{"compound": "InGaZnO4 in a low-density amorphous state at 4.75 g/cm³", "system": "O atom (of a hydroxyl; neighbours Ga at 1.94 Å (which has 4 O), Zn at 2.19 Å (4 O), Zn at 2.21 Å (4 O); H at 0.989 Å; 0.99 Å from the defect) at interstitial H (charge +1; as a hydroxyl; nearest metals Ga at 2.4 Å, Ga at 2.6 Å, Zn at 2.7 Å, Zn at 2.9 Å and In at 3.2 Å)", "method": "LAK on r2SCAN geometries", "remark": "such values missed their lab check; a learned potential made the glass", "quadrupole coupling C_Q of ¹⁷O [MHz]": -4.62, "field-gradient asymmetry η": 0.72}